According to r2SCAN+rVV10, CoCp(CO)2 adsorbed on Si(100)-(2×1), with one OH and one H on each dimer, and every OH on the same side of the row (molecular adsorbate, areal density 0.85 nm⁻²) has a surface deformation energy of 0.07 eV, a molecular deformation energy on adsorption of 0.00 eV, an adsorbate-surface interaction energy relative to the deformed fragments of -0.66 eV and a ΔE_c,nl on adsorption (nonlocal dispersion term) of -0.33 eV.

According to DFT (r2SCAN), a Zn atom (bonded to 5 O; 3.88 Å from the defect) at an O vacancy holding one H (charge -1; as H on metal; the missing O was bonded to 1 In, 1 Ga and 2 Zn; nearest metals Ga at 1.7 Å, Zn at 2.0 Å, Zn at 2.4 Å, In at 3.1 Å and Ga at 3.2 Å) in amorphous InGaZnO4 (a-InGaZnO4) (remark: such values missed their lab check; a learned potential made the glass; it may ionize in a larger cell; metals trap two of the electrons, and in HSE06 such forms are almost never as stable as charge +1) has a ⁶⁷Zn quadrupolar coupling constant C_Q of 8.7 MHz and an asymmetry parameter of the nuclear quadrupole interaction of 0.74.

According to r2SCAN+rVV10, a free-standing (011) film of 6 cation layers cut from polar orthorhombic (Pca21) ZrO2 (polar axis c, with 1 × (OH⁻ added on the positive face and H⁺ added on the negative face) per 38 Å² cell) (remark: not checked against measurements; sensitive to the arrangement of H) has a vacuum level offset ΔE_vac (positive polar face minus negative polar face) of 1.02 eV.

According to r2SCAN+rVV10, CO on bare beta-Mo2N(001) (molecular adsorbate, areal density 0.69 nm⁻²) (remark: this method missed its lab check; the surface is metastable, as it has a lower form) has an E_ad (negative values indicate attraction to the surface) of -2.03 eV.

According to a mean-field microkinetic model on rev-vdW-DF2 (worse than guessing on published processes), thermal ALD of Al3Sc on Al/Sc-terminated Al3Sc(111) from Sc(Me-amd)3, then AlH3(N(CH3)3) (doses: 10 Pa for 2 s then 100 Pa for 10 s, with 5 s purges, Me-amd: N,N'-dimethylacetamidinate) (remark: this model missed its lab check; the precursor already loosens a ligand as it lands; the model has no sink for the precursor's carbon, so any that stays limits growth; saturation is unsure, as dense layers rebuild the surface; no growth of Al3Sc, with solid AlN favoured; that may be false, as this functional puts deposition too far uphill; the co-reactant alone keeps depositing its own metal) has a net GPC (Al, 200 °C) of 0.00 atoms/nm² and a net GPC (Sc, 200 °C) of 0.00 atoms/nm².

According to scalar-relativistic CCSD(T), the isolated neutral Ga–Re diatomic system (lowest state found, E(AB) − E(A) − E(B)) (remark: not checked against measurements; lacks spin-orbit coupling, which matters here) has a potential energy of interaction with the atoms 1 Å apart of 174.9 eV, a potential energy of interaction with the atoms 1.1 Å apart of 110.7 eV, a potential energy of interaction with the atoms 1.2 Å apart of 71.11 eV, a potential energy of interaction with the atoms 1.3 Å apart of 46.19 eV, a potential energy of interaction with the atoms 1.5 Å apart of 19.00 eV and a potential energy of interaction with the atoms 1.6 Å apart of 11.74 eV.

At the DFT (r2SCAN) level, interstitial B at the metastable form of the coincidence interface of Al-terminated θ-CuAl2(001) with Ta-terminated WC-type TaN(0001) (most stable interstitial site, 1.08 nm² per solute atom, 3:15 coincidence of surface unit cells, 15° in-plane rotation, strain in TaN of 0.1% and -3.7%) (remark: not checked against measurements; an idealized interface, with no sites tried inside the TaN; the clean interface may be only metastable) shows an energy of the segregated solute minus that of the solute at an interstitial site in bulk CuAl2 of -0.59 eV.

At the transition-state theory on optB88-vdW//r2SCAN+rVV10 (no better than guessing on published processes) level, the initial uptake of (cyclopentadienyl)tris(dimethylamido)hafnium after the inhibitor methanesulfonic acid (100 Pa; a layer with a one-molecule gap in each cell wherever it stays) on bare Cu(111) versus amorphous SiO2 with 4.1 OH per nm² (precursor at 10 Pa) (remark: r2SCAN+rVV10 missed its lab check on sticking probabilities; first steps on ideal surfaces, not a film's selectivity; one patch of a glass that a learned potential made; the slab has a lower form; this approach missed its lab check on selectivity; uptake on Cu(111) is rough; uptake on SiO2 is rough) shows a base-10 logarithm of the uptake rate on Cu(111) relative to SiO2 at 150 °C of 3.0 and a base-10 logarithm of the uptake rate on Cu(111) relative to SiO2 at 250 °C of 3.0.

According to PBE0-D3(BJ)//ωB97X-D3(BJ), the gas-phase ion-pair dissociation e⁻ + IrOCl → IrO⁺ + Cl⁻ + e⁻ (remark: not checked against measurements) has a thermochemical threshold E_th(0 K) of 9.75 eV.

At the RPBE//rev-vdW-DF2 level, CH3CH2CH2* dissociation to CH3CHCH2* + H* at the (0001) surface of cobalt (remark: not checked against measurements) shows a ΔE of reaction with adsorbates at infinite separation of -0.23 eV.

According to DD-r2SCAN, Ga on Si's site in α-quartz SiO2 (P3221) (net spin 2 μB at charge +1 and 1 μB at charge 0, in a metastable form at charge 0) (remark: such values missed their lab check) has an energy released on relaxing charge state +1 from the equilibrium geometry of charge state 0 to its own of 1.47 eV, a Huang–Rhys factor on the q = +1 potential energy surface, starting from the q = 0 structure of 32, an effective mode energy in charge state +1, one-dimensional +1/0 configuration coordinate of 38 meV, an energy released on relaxing charge state 0 from the equilibrium geometry of charge state +1 to its own of 1.72 eV, a Huang–Rhys factor on the q = 0 potential energy surface, starting from the q = +1 structure of 31 and an effective mode energy in charge state 0, one-dimensional +1/0 configuration coordinate of 49 meV.

At the r2SCAN+rVV10 level, a 6-layer stack of H-MoTe2 in AbA BcB CaC AbA BcB CaC stacking (stacking order: bottom → top, anions: uppercase) (remark: not checked against measurements) shows a wavefunction weight on layer 6 from the bottom at the valence band edge E_v of 23 %, a conduction-band minimum (CBM) located 0.60 of the way from Γ to K, measured from the upper-surface vacuum level of -4.167 eV, a CBM weight on layer 1 from the bottom of 29 %, a CBM weight on layer 2 from the bottom of 40 %, a CBM weight on layer 3 from the bottom of 22 % and a CBM weight on layer 4 from the bottom of 7 %.